Calculated properties

bare Si(111), with adatoms and rest atoms (2×2), surface Si atom (bonded to H and 3 Si; 1.1 Å below the adsorbate-free surface's top heavy atom) beside reacted HBr (split into Br (on Si) and H (on Si)), coverage 0.65 per nm² by r²SCAN on r²SCAN+rVV10 geometries (remark: the real surface's full reconstruction is left out; other products may be lower) => Bader charge of Si (ground state) 0.68 e, Bader charge of Si (with the core hole, counting its charge) -0.81 e
the reaction Ru(acac)3* + H* → Ru(acac)2* + Hacac* on Al/Ru-terminated RuAl(110), Hacac: acetylacetone (enol), acac: acetylacetonate by rev-vdW-DF2 (remark: this method missed its lab check; the path may rise further; the barrier may be far too high, as the path may not begin at the reactant's lowest pose; only an estimate, as no saddle converged) => activation barrier from the separately adsorbed reactants 2.18 eV
Si:Ti (Fd-3m, [Ti] = 3.9×10²⁰ cm⁻³, 0.781% of Si sites), periodic dopants in the neutral charge state, lattice vectors of the r2SCAN-relaxed undoped host, spin-orbit effects omitted by DFT-r2SCAN (remark: the same calculation in HSE06 missed its lab check) => calculated change in the band gap on doping (between the host-like band edges) -0.033 eV
cubic yttrium sesquioxide, Bi_Y center, charge -3, spin 1/2, on the Y site with 6 O at a mean 2.28 Å, about C1 symmetry, nucleus: O with 3 Y at 2.20 to 2.26 Å and 1 Bi at 2.36 Å, 2.36 Å from the atom with the most spin by r²SCAN on HSE06 geometries (remark: this charge is never the stable one) => quadrupole coupling eQVzz/h of ¹⁷O -2.95 MHz, net spin on the atom (in its Voronoi cell) 0.061 electrons
a-InGaO (In:Ga = 3:1), In atom (bonded to 5 O; to 6 O without the defect; 3.87 Å from the defect) at interstitial H (charge -1; as H on metal; nearest metals In at 1.8 Å, In at 2.0 Å, Ga at 2.9 Å, In at 3.1 Å and In at 3.3 Å) by DFT-r2SCAN (remark: such values missed their lab check, which had only other elements; a learned potential made the glass; usually not the lowest form at this charge) => quadrupole coupling C_Q of ¹¹⁵In -240 MHz, field-gradient asymmetry η 0.60
β-trisilicon tetranitride, (O_N–Va_N) defect complex, at N sites with 3 Si neighbors (average 1.73 Å) and 3 Si neighbors (average 1.74 Å), spin moment 0 μB in the 0 charge state and 1 μB in the -1 charge state, with the 0 charge state in a metastable structure by DD-r²SCAN (remark: such values missed their lab check) => vertical emission energy if radiative (electron capture at charge 0) 1.89 eV, vertical photoionization energy (electron release from charge -1) 4.21 eV, vertical emission energy if radiative (hole capture at charge -1) 2.74 eV, vertical photoionization energy (hole release from charge 0) 5.06 eV
product complex of the gas-phase reaction Ru(C2H5)Cp(CO)2 + SiH(OSiH3)3 → RuH(C2H5)(CO)2 + Si(OSiH3)3(cyclo[CHCHCHCHCH]), singlet; second reactant: a molecular model of a hydride; surface modeled: silica by r²SCAN-D4//ωB97X-D3(BJ) (remark: not checked against measurements) => enthalpy at 298 K relative to the separated reactants 67.0 kJ/mol
corundum (aluminum(III) oxide), (C_Al–F_O) defect complex, charge +3, C1 symmetry, atom: the defect's C, with 3 O as neighbours by DFT-r2SCAN => single-atom (Einstein) wavenumber (stiffest axis, with all other atoms held) 1234 cm-1, single-atom (Einstein) wavenumber (middle axis, with all other atoms held) 1222 cm-1, single-atom (Einstein) wavenumber (softest axis, with all other atoms held) 738 cm-1
SiH(NMe2)3 adsorbed on aminated monoclinic HfO2(001), with 3.8 bridging NH2 and 3.8 bridging OH per nm², intact molecule, surface coverage 0.95 nm^-2 by RPBE-D3//r²SCAN+rVV10 (remark: not checked against measurements; the surface is metastable, as it has a lower form) => adsorption energy (negative if bound) -0.88 eV
metathesis reaction MoO₂Cl₂ + GeH₄ → MoH(O)₂Cl + GeH₃Cl in the gas phase by transition-state theory with Eckart tunneling on CCSD(T)//ωB97X-D3(BJ) (remark: not checked against measurements; its basis overbinds saddles with such heavy atoms, so the barrier is probably too low) => log10 of the rate constant in cm³ molecule⁻¹ s⁻¹ (100 °C, high-pressure limit) -30.5, log10 of the rate constant in cm³ molecule⁻¹ s⁻¹ (200 °C, high-pressure limit) -26.8, log10 of the rate constant in cm³ molecule⁻¹ s⁻¹ (300 °C, high-pressure limit) -24.4, log10 of the rate constant in cm³ molecule⁻¹ s⁻¹ (400 °C, high-pressure limit) -22.7
hexagonal lanthanum sesquioxide in P-3m1, no. 164, (F_O–Zr_La) defect complex, charge +1, spin 1/2, on the O site with 6 La at a mean 2.73 Å, about C1 symmetry, nucleus: La with 7 O at 2.37 to 2.97 Å, 3.57 Å from the atom with the most spin by DD-PBE0 on HSE06 geometries => net spin on the atom (in its Voronoi cell) 0.068 electrons
clean GaN(10-10), C atom (in C5HF6O2; bonded to O and 2 C) of reacted hexafluoroacetylacetone (enol) (split into C5HF6O2 (on Ga and N) and H (on N)), adsorbed at an areal density of 1.01/nm² by r²SCAN ΔSCF on r²SCAN+rVV10 geometries (remark: not checked against measurements; other products may be lower) => core-level C 1s binding-energy shift (relative to C bonded to O and 2 C in gaseous Hhfac, 1.31, 1.36 and 1.52 Å from its heavy neighbours) -2.56 eV, initial-state part of the C 1s shift (relative to C bonded to O and 2 C in gaseous Hhfac, 1.31, 1.36 and 1.52 Å from its heavy neighbours) -1.20 eV, final-state (screening) part of the C 1s shift (relative to C bonded to O and 2 C in gaseous Hhfac, 1.31, 1.36 and 1.52 Å from its heavy neighbours) -1.36 eV